Calculated properties

Compound; Space group; Theory; Result
Zr4CON2; P2/m; r²SCAN; "nearest neighbours (Zr–N) 2.24 Å; nearest neighbours (Zr–C) 2.29 Å; nearest neighbours (Zr–O) 2.36 Å"
ZnGaAlSe4; I-4; r²SCAN; volume 24.0 Å³/atom